{"compound": "LaZr₄N₆", "space_group": "Cmcm, no. 63", "method": "r2SCAN", "interband imaginary permittivity ε″ at 3 eV": 4.3, "interband imaginary permittivity ε″ at 5 eV": 8.6}